First-principles data

Sc3Se2S2 (space group C2/m) ((001) plane strained biaxially by +2%) was studied in AM05, where its mean density of states in a window of roughly ±0.2 eV centred on E_F equals 0.319 states/eV per atom. Within r2SCAN+D4, LaZnSi (space group I-4m2) (on the lattice of LaAuSi) is found to have a mean density of states in a window of roughly ±0.2 eV centred on E_F of 0.589 states/eV per atom. ordered TiSSe0.5Te0.5 (space group P3m1) was studied in DFT (LDA), where its mean density of states in a window of roughly ±0.2 eV centred on E_F equals 0.385 states/eV per atom. Within SCAN, RuNb3 (space group Fm-3m) (under 5 GPa pressure) is found to have a mean density of states in a window of roughly ±0.2 eV centred on E_F of 0.544 states/eV per atom and an avg. Fermi velocity v_F of 5.665 10⁵ m/s. NbSc2B6 (space group P6/mmm) was studied in rSCAN, where its mean density of states in a window of roughly ±0.2 eV centred on E_F equals 0.171 states/eV per atom. Within TPSS, Cu3WTi4 (space group P4/mmm) is found to have a mean density of states in a window of roughly ±0.2 eV centred on E_F of 0.901 states/eV per atom, a near-E_F spin polarization of -3.08 % and a largest atomic spin magnetic moment of 0.678 Bohr magnetons. Within r2SCAN+D4, GaHgSSe (space group R3m) is found to have a mean density of states in a window of roughly ±0.2 eV centred on E_F of 0.552 states/eV per atom. Ni5SiAs (space group P4/mmm) (+1% [001] uniaxial strain) was studied in DFT-r2SCAN, where its mean density of states in a window of roughly ±0.2 eV centred on E_F equals 0.531 states/eV per atom, its strain energy equals 0.273 meV atom⁻¹ and its tension-positive uniaxial stress equals 0.889 GPa. Within DFT-PBEsol, NbV2Mo (space group F-43m) is found to have a mean density of states in a window of roughly ±0.2 eV centred on E_F of 1.311 states/eV per atom, an avg. Fermi velocity v_F of 4.323 10⁵ m/s, an arithmetic mean of the Voigt and Reuss shear moduli of 38.13 GPa, a Hill-averaged Young's modulus of 107.8 GPa, a second-order elastic constant C11 of 311.4 GPa and a second-order elastic constant C12 of 157.7 GPa. Ru3Ti (space group Pm-3m) was studied in DFT-PBEsol, where its mean density of states in a window of roughly ±0.2 eV centred on E_F equals 1.155 states/eV per atom and its avg. Fermi velocity v_F equals 4.332 10⁵ m/s. Within optB88-vdW+U, AgEu4As (space group Cmmm) (remark: doubtful) is found to have a mean density of states in a window of roughly ±0.2 eV centred on E_F of 0.719 states/eV per atom. SnLa4Se3 (space group I4/mmm) was studied in DFT (LDA), where its mean density of states in a window of roughly ±0.2 eV centred on E_F equals 0.405 states/eV per atom. HfZrGe (space group P4/nmm) was studied in DFT-r2SCAN, where its mean density of states in a window of roughly ±0.2 eV centred on E_F equals 0.591 states/eV per atom, its direction-averaged Drude plasma frequency equals 3.987 eV, its ħω_p,ab equals 4.312 eV, its Drude ħω_p (c-axis component) equals 3.242 eV, its bulk resistivity × MFP, directional mean equals 15.21 10⁻¹⁶ Ω m² and its basal-plane resistivity scaling figure of merit (ρ_0λ) equals 13.26 10⁻¹⁶ Ω m². Within DFT-HSE06, InAuBaGe2 (space group I4mm) is found to have a mean density of states in a window of roughly ±0.2 eV centred on E_F of 0.301 states/eV per atom. MoPAs (space group Cmc21) was studied in WC, where its mean density of states in a window of roughly ±0.2 eV centred on E_F equals 0.180 states/eV per atom. ordered GdMnSi2.5Ge0.5 (space group Amm2) was studied in DFT-PBEsol, where its mean density of states in a window of roughly ±0.2 eV centred on E_F equals 0.574 states/eV per atom, its near-E_F spin polarization equals -5.81 %, its arithmetic mean of the Voigt and Reuss shear moduli equals 55.24 GPa, its Hill-averaged Young's modulus equals 143.2 GPa, its largest atomic spin magnetic moment equals 6.955 Bohr magnetons and its Voigt-Reuss-Hill Poisson ratio ν_VRH equals 0.296.